Crystal, Symmetry, System, Functional, Density of states within about 0.4 eV of the Fermi energy [states/eV per atom], Spin polarisation near the Fermi level [%], Total spin magnetic moment of the cell [μB], Maximum spin magnetic moment on a single atom [μB]
BiMnMg14, P-6m2, "Mn_Mg (q = 0) (next to 12 Mg), 32-atom supercell", PBEsol, 0.509, -23.71, 10.02, 3.811